Crystal & System & Theory & Remark & Result \\
\hline
hydrogenated amorphous silicon carbonitride (SiCN:H) with 39% H (modelled as Si36N22C28H54) & reaction Si-CH3 + HBr → Si-Br + CH4 of one molecule with one Si-CH3 bond, at one 1.87 Å bond picked as typical, with the attacked Si bonded to 1 H and 3 C, and the leaving C to 3 H and 1 Si at angles of 105°, 113° and 114° to the bond & transition-state theory on r2SCAN+rVV10 & not checked against measurements; the glass is a bond-switching model; may be several orders of magnitude too high; a higher saddle may lie on the way; no tunnelling or back reaction & decadic logarithm of the rate coefficient in s⁻¹ for a molecule in the site neighbouring the bond at 25 °C -5.9; log10 per-bond rate (s⁻¹, equilibrated with 1 bar of gas, 25 °C) -11.1 \\
inward H diffusion at Ir(111) & the most weakly bound atom of an adsorbed layer of 15.5 H atoms/nm² (9 per cell), with the others left on the surface, from its most stable site on the surface to that up to 2.15 Å deep, no tunneling & rev-vdW-DF2 + harmonic transition-state theory & not checked against measurements; a lower route may have been missed; rough, as the saddle is mainly a motion of other atoms & log₁₀(k/s⁻¹) at 200 °C 1.5; log₁₀(k/s⁻¹) at 300 °C 3.6; log₁₀(k/s⁻¹) at 400 °C 5.0 \\
inward diffusion of P at the Al-terminated γ-TiAl(110) surface & indices of the four-atom cell, 1.5 P atoms/nm², from its most stable site on the surface to that up to 2.15 Å deep & BEEF-vdW + harmonic transition-state theory on rescaled rev-vdW-DF2 geometries and vibrations & not checked against measurements; the saddle leads to a state with a displaced host atom & log₁₀(k/s⁻¹) at 200 °C -10.2; log₁₀(k/s⁻¹) at 300 °C -6.3; log₁₀(k/s⁻¹) at 400 °C -3.6 \\
gas-phase reaction Zr(N(CH3)2)3Cp → Zr(CH3NCH2)(N(CH3)2)Cp + HN(CH3)2 & - & transition-state theory on PBE0-D3(BJ) with Lindemann falloff & the same calculation in ωB97M-V missed its lab check on main-group rates; the saddle lies below the separated products & log10 of the first-order rate constant in s⁻¹ at 300 °C under 100 Pa of N$_{2}$ 0.6 \\